4H-SiC, Cr dopant on a Si site (CrSi), 4H polytype, charge -1, spin 3/2, on the quasi-cubic site of Si, about Cs symmetry, nucleus: C with 3 Si at 1.83 to 1.86 Å and 1 Cr at 2.00 Å, 2.0 Å from the atom with the most spin, mean of 2 alike
functional: PBEsol on HSE06 geometries
isotropic ¹³C hyperfine coupling constant: -11.2 MHz
b(¹³C) (where A∥ = a + 2b): -0.90 MHz
Voronoi spin population of the atom: 0.000 electrons

diamond cubic Si (space group Fd-3m), C on Si's site next to Zn on Si's site, charge -1, spin 1/2, about Cs symmetry, nucleus: C with 3 Si at 1.93 to 1.94 Å and 1 Zn at 2.12 Å, part of the defect, 3.99 Å from the atom with the most spin
functional: DD-PBE0 on HSE06 geometries
isotropic ¹³C hyperfine coupling constant: -2.35 MHz
b(¹³C) (where A∥ = a + 2b): 1.17 MHz
Voronoi spin population of the atom: 0.008 electrons